{"compound": "vacuum-separated Hf0.5Zr0.5O2 (-111) slab containing 6 cation layers and constructed from the monoclinic structure (space group P21/c)", "system": "Hf and Zr on alternating cation planes, unpassivated surfaces, 2 Nd_Hf and 1 V_O per 44 Å² supercell, dopants in the next-to-outermost cation layer", "method": "r2SCAN+rVV10", "remark": "not checked against measurements; includes a move of the O vacancy to the surface", "E_sol(Nd), hexagonal Nd2O3 consumed, monoclinic HfO2 released [eV per Nd]": 0.403, "doping-induced shift of the dopant-side vacuum level relative to the far-side vacuum level [eV]": -0.15}